## Ta4CoSi (P4/mcc)
SevenNet-l3i5 (machine-learned potential) results
volume: 16.1 Å³ per atom

## (001) monoclinic NiSiO3 surface (C2/c), slab thickness = 9.7 Å
PBEsol results
largest spin moment on one atom: 1.592 μB

## tetragonal CaYRh2 (P4/mmm)
r²SCAN results
volume: 19.8 Å³ per atom

## orthorhombic Au4AgCu2 (Pbam), Pd_Au (12-fold site), substituted fraction x = 1/16
r²SCAN+D3(BJ)-ATM results
substitution energy: -0.20 eV

## monoclinic Pt3Se4Te2 (Cm), nanosheet, 1 monolayer
r²SCAN+D3(BJ) results
cleavage energy: 0.48 J/m²

## (110) tetragonal BaAu2 surface (I4_1/amd), slab thickness = 7.8 Å
vdW-DF results
remark: doubtful: it includes the strain energy of another functional's geometry
surface energy: 0.65 J/m²

## Ti2Ta2Ru3Cu (R3m)
MACE-MPA-0 (machine-learned potential) results
remark: without LO-TO splitting
top optical phonon: 239 cm⁻¹

## monoclinic Hf3Co4Ge4 (C2/m), Ti_Hf (6-fold site), substituted fraction x = 1/9
HSE06 results
density of states within about 0.4 eV of the Fermi level: 0.366 states/eV per atom

## B-Ta2O5, Au_Ta, substituted fraction x = 1/12
rSCAN results
remark: doubtful: it includes the strain energy of another functional's geometry
substitution energy: 12.61 eV

## Ti4VCrN6 (C2/m), neutral Ti vacancy (site 2 of 2), 24-atom cell
r²SCAN results
remark: doubtful
density of states within about 0.4 eV of the Fermi level: 0.342 states/eV per atom
spin polarisation near the Fermi level: 2.66 %
net spin moment of the cell: 4.765 μB
largest spin moment on one atom: 2.383 μB

## monoclinic SnSi8C (Cm)
r²SCAN results
bulk modulus: 98 GPa

## TaCu2Al (P4/mmm), (110) surface, 4.0 Å film
TM results
remark: doubtful: it includes the strain energy of another functional's geometry
surface energy: 2.14 J/m²

## (001) β-LiAlH4 surface, slab thickness = 13.0 Å
HSE06 results
electron affinity: 1.93 eV

## rhombohedral Ga7N3As4 (R3)
rMS-RPBEl results
remark: doubtful: it includes the strain energy of another functional's geometry
energy of formation: -0.15 eV per atom

## monoclinic WMo3S7Te (Pm), Nb_Mo (site 2 of 3), substituted fraction x = 1/12
MACE-MPA-0 (machine-learned potential) results
remark: doubtful: it includes the strain energy of another functional's geometry
substitution energy: -0.37 eV

## (100) monoclinic CoCuAl surface (P2_1/m), slab thickness = 7.7 Å
HSE06 results
net moment: 0.60 μB per atom

## Ca5Pd4Au (P4/mmm), (110) surface, 9.9 Å film
HISS results
density of states within about 0.2 eV of the Fermi level: 0.315 states/eV per atom

## tetragonal Pd4Ag5 (I4/mmm), Mg_Ag (next to 6 Ag and 6 Pd), substituted fraction x = 1/15
HSE06 results
remark: doubtful
substitution energy: -1.68 eV

## orthorhombic Ga2AlSb3 (Pmm2), Ga_Sb⁰ (site 1 of 4), supercell of 24 atoms
PBEsol results
computed gap between filled and empty levels: 0.000 eV

## rhombohedral MgCd5ZnTe7 (R3m), V_Te⁰ (site 6 of 7), pure-element reservoirs, 42-atom supercell
r²SCAN results
defect formation energy: 2.85 eV

## tetragonal Sc4Ru3Si (P4/mmm), Ru_Si⁰, pure-element reservoirs, 32-atom supercell
r²SCAN+D3(BJ)-ATM results
defect formation energy: 0.67 eV

## Be2Y2SiO7 (P-421m), (100) surface, 10.9 Å film
r²SCAN+D3(BJ) results
computed smallest direct gap: 4.797 eV

## tetragonal ScAgW2O8 (I-4m2)
HSE06 results
lattice constant a: 7.257 Å
lattice constant c: 6.360 Å
density: 6.429 g/cm³
mean distance to the nearest neighbour: 1.863 Å
mean distance from W to its 4 nearest neighbours: 1.781 Å

## Sc2Ni6Si (C2/m), (100) surface, 8.3 Å film
r²SCAN results
mean distance to the nearest neighbour: 2.334 Å
distance between the film's outermost nuclei: 6.553 Å
shortest distance between two atoms: 2.206 Å